r²SCAN+rVV10 predicts that SnInSBr (Pmn21) has a total magnetic moment per atom of 0.00 μ_B/atom.